D019 Ti3Ga, Mn_Ti, 1 in 18 by r2SCAN meta-GGA -> substitutional energy 0.33 eV
T′-lanthanum cuprate, (100) surface plane, 9.9 Å film by DFT (PBEsol) -> density of states within about 0.2 eV of the Fermi energy 0.212 states/eV per atom
TiTaC2 (space group R-3m), (10-10) surface plane, 5.4 Å film by DFT-LDA -> calculated bandgap 0.00 eV
AlB4N4P (space group R3m), Zn substituting for B (site 4 of 4), 1 in 16 by PET-OMAD-S (machine-learned potential) -> substitutional energy 3.26 eV
CoNi2Si6 (space group Immm), neutral Ni vacancy, 36-atom cell by DFT (PBEsol) -> average outward relaxation of the first-neighbor shell around the defect -0.110 Å, maximum change in position of a host atom 0.126 Å
ThSi2-type barium digermanide (space group I41/amd), (110) surface plane, 5.0 Å film by DFT (PBE) -> density of states within about 0.2 eV of the Fermi energy 0.250 states/eV per atom
ScHF2 (space group P4/mmm), Cu_i⁰, 32-atom cell by DFT (PBE) -> maximum change in position of a host atom 0.563 Å
SnGe (space group Iba2) by GFN1-xTB (tight binding) -> average volume per atom 25.1 Å3/atom
TiTaTe4 (space group P-3m1), Mn_Ti, 1 in 4 by rev-vdW-DF2 -> density of states within about 0.4 eV of the Fermi energy 0.592 states/eV per atom, spin polarization ratio near the Fermi energy -2.21 %, net μ_spin per cell 2.306 μB, largest on-site spin moment 2.759 μB
ZrWS4 (space group Pc) by r2SCAN meta-GGA -> a 6.098 Å, cell parameter along the b axis 6.071 Å, length of lattice vector c 6.381 Å, lattice parameter β (conventional cell) 100.9 deg
TiNbGe2Si2 (space group C2), (100) surface, 4.3 Å film by DFT (PBE) -> electron work function 4.32 eV
Pt2CuAl6 (space group P-3m1), (10-10) surface, 7.2 Å film by DFT (PBEsol) -> calculated bandgap 0.00 eV
SiGeO4 (space group Pnc2), vanadium atom occupying a Ge lattice site, 1 in 4 by HSE06 hybrid DFT (remark: doubtful) -> calculated largest eigenvalue gap in the neighborhood of the Fermi level 2.874 eV
A15 Ti3Au, Cu_Au, 1 in 8 by DFT (PBEsol) -> density of states within about 0.4 eV of the Fermi energy 1.115 states/eV per atom
Zn2SnSiN4 (space group Pc) by r2SCAN meta-GGA -> conduction-band effective mass 0.22 m_e
zinc silicate (space group I-42d), Zn_Si⁰, 28-atom cell, from the pure elements by DFT (PBE) -> defect formation energy 8.27 eV
Al2InGaP4 (space group Pm) by PET-MAD-S 1.6 (machine-learned potential) -> bulk modulus B 76 GPa
trirutile-type magnesium tantalate, (001) surface plane, 13.8 Å film by DFT (PBE) -> E_vac − E_VBM 7.51 eV
GaSbTe3 (space group R3m), two-dimensional crystal, 1 layer by DFT-LDA -> cleavage energy 0.31 J m-2
Mn2CoNiSb2 (space group R3m), Pb substituting for Sb (next to 3 Co and 1 Ni), 1 in 8 by MACE-MPA-0 (machine-learned potential) -> substitutional energy 1.54 eV
LiAsSe2 (space group C2/m), (110) surface plane, 16.3 Å film by DFT (PBEsol) -> EA 4.78 eV
Mg2CdHg2S2Te3 (space group Cm), (010) surface plane, 4.4 Å film by r2SCAN meta-GGA -> calculated direct band gap 2.485 eV
RuNiSnSi (space group Pmn21), (100) surface plane, 3.7 Å film by DFT (PBE) -> electron work function 4.59 eV
Ni4AuCuSn2 (space group R-3m), Co_Ni (next to 3 Au, 1 Cu, 6 Ni and 4 Sn), 6.25% Co by r2SCAN meta-GGA -> a 4.246 Å, length of lattice vector c 21.05 Å, average nearest-neighbor distance at the 14-coordinate dopant site 2.800 Å, volume change per atom -0.110 %